DFT results

We ran r2SCAN on r2SCAN+rVV10 geometries on a surface Hf atom (bonded to 3 O, 4 F and H; 2.1 Å below the adsorbate-free surface's top heavy atom) beside intact adsorbed SiH2(NHtBu)2 on fluorinated m-HfO2(-111) at a coverage of 18.3 F atoms nm⁻² (surface concentration Γ = 0.76 nm⁻²) (remark: the surface is metastable, as it has a lower form; a bond of the surface opens) and found that its Q_Bader of Hf (ground state) is 2.67 e.